Calculations on Cd5STe4 (R3m) with PET-MAD-S 1.6 (machine-learned potential) yield a ΔHf of -0.60 eV per atom.
With HSE06@PBE, we obtain for the (110) surface of LiGaO2 (P4/mmm) (8.5 Å film) a calculated smallest valence-to-conduction band gap at the same k-point of 2.480 eV. In experiments on bulk LiGaO2 (Pna21), the band gap is 5.2 eV.
Calculations on the (100) orthorhombic CsCNS surface (Pnma) (film thickness 12.3 Å) with PET-OMAD-S+D3(BJ) (machine-learned potential) yield a surface energy of 0.25 J/m².
Calculations on the (11-20) surface of PtSeTe (P3m1) (7.8 Å film) with DFT-LDA (remark: doubtful: it includes the strain energy of another functional's geometry) yield a surface energy of 1.11 J/m².